Simulation summary

With harmonic transition-state theory on RPBE//rev-vdW-DF2, we obtain for the surface reaction NH₃_ads → NH₂_ads + H_ads on Mo(321) with 3.0 × 10¹⁴ cm⁻² of preadsorbed (CH₃)₃CN (lateral cell area: 1.67 nm²) (remark: the layer rearranges into a lower form than its reference; the layer has a lower arrangement that the search missed; counts from the reactant's rearranged layer; the top may be too high, as its layer is in a higher form than the reactant's; the search may have missed a lower arrangement of the layer) a log10 of the forward rate constant in s⁻¹ (200 °C) of 1.8, a log10 of the forward rate constant in s⁻¹ (300 °C) of 3.7 and a log10 of the forward rate constant in s⁻¹ (400 °C) of 5.1.